Simulation summary

| Crystal | System | Theory | Remark | Rise of the departing fragment (at 119.86 fs) [Å] | Rise of the departing fragment (at 146.58 fs) [Å] | Rise of the departing fragment (at 176.03 fs) [Å] | Rise of the departing fragment (at 203.44 fs) [Å] | Rise of the departing fragment (at 235.34 fs) [Å] | Rise of the departing fragment (at 267.12 fs) [Å] |
|---|---|---|---|---|---|---|---|---|---|
| rearranged form of amorphous HfO2 with F, then modified (O replaced by 2 F: 1.7 per nm²) | recoil ejection of HfF from the surface, single trajectory, 18.64 eV kick to the whole HfF group along the outward normal (5 Hf-O and 2 Hf-F surface bonds, Hf 3.35 Å below the topmost atom), 1.19 nm² cell at 0 K, fragment taken as the kicked atoms with the ligands they carried, less any lost on the way | r²SCAN molecular dynamics | may be off, as the trajectory didn't conserve energy well; a learned potential made the glass | 3.54 | 4.02 | 4.54 | 5.00 | 5.54 | 6.00 |